{"formula": "CdAlGaS4", "sg": "P2", "case": "2 + 2 superlattice", "xc": "DFT (PBE)", "mean distance from Ga to its 4 nearest neighbours [Å]": 2.310, "mean distance from Al to its 4 nearest neighbours [Å]": 2.276}
{"formula": "Al3Ga3Sb2As4", "sg": "Pc", "case": "2 + 2 superlattice", "xc": "DFT (PBE)", "mean distance from Ga to its 4 nearest neighbours [Å]": 2.563, "mean distance from Al to its 4 nearest neighbours [Å]": 2.558}
{"formula": "Al2Ga2P2AsSb", "sg": "Cm", "case": "2 + 2 superlattice", "xc": "DFT (PBEsol)", "mean distance from Ga to its 4 nearest neighbours [Å]": 2.474, "mean distance from Al to its 4 nearest neighbours [Å]": 2.449}
{"formula": "Ga3P2As", "sg": "#8", "xc": "DFT (PBEsol)", "mean distance from Ga to its 4 nearest neighbours [Å]": 2.386}